Simulation summary

H-passivated Si(100)-2×1 (one H on every dimer atom) after an uptake of 2.5 HCl/nm², recoil ejection of SiHCl2 from the surface, SiHCl2 recoiling as a unit along the outward normal, bound to the surface by 1 Si–Si bond, its Si initially 1.08 Å below the uppermost atom, 1.18 nm² supercell at 0 K | r2SCAN meta-GGA | length of its Si-Si bond to the surface (before the kick): 2.33 Å | mean Si-Cl bond length within the group (before the kick): 2.05 Å | Si-H bond length within the group (before the kick): 1.48 Å | total Bader charge of the group (before the kick): -0.27 e